Computed values

## wurtzite AlAs
PBEsol results
lattice constant a: 4.007 Å
lattice parameter c: 6.587 Å
theoretical density: 3.695 g/cm3
mean distance to the closest neighbouring atom: 2.457 Å
shortest nearest-neighbor distance: 2.457 Å
lab value: AlAs (zincblende, F-43m): density 3.74 g/cm³ (300 K)

## RuHfSr2O6 [I4/m]
PBE+rVV10L results
electronic DOS in a window of about ±0.4 eV centered on the Fermi energy: 0.289 states/eV per atom
spin polarization near EF: -72.26 %
highest spin moment of any atom: 1.399 μ_B